Simulation summary

Compound  Case  Theory  Remark  Shortest Ru-Al distance from the solute [Å]  Shortest Ru-Ta distance from the solute [Å]  Shortest Ru-Ni distance from the solute [Å]  Bader charge of the Ru solute [e]  Voronoi volume of the Ru solute [Å³]
ruthenium substituting for nickel at the coincidence interface of NiAl(110) with body-centered cubic tantalum (110)  energetically most stable site, one solute per 0.70 nm², matched 2:3 in surface cells, 0° rotated, Ta at 0.1% and 0.1% strain  DFT (r2SCAN)  an idealized interface, with no sites tried inside the Ta  2.52  2.66  2.90  -2.57  14.0